First-principles data

bare (111)-oriented aluminum surface, surface Al atom (bonded to 9 Al, and to Si of the adsorbate; level with the adsorbate-free surface's top heavy atom) beside the adsorbed product of the step SiH2Cl* → SiH2* + Cl* (earlier: SiH2Cl2 dissociates at its bond to Cl), coverage 0.91 per nm² by r2SCAN on r2SCAN+rVV10 geometries (remark: the product may have lower forms) -> ground-state QTAIM charge of Al 0.32 e, Bader charge of Al with the core hole (hole charge included) -1.02 e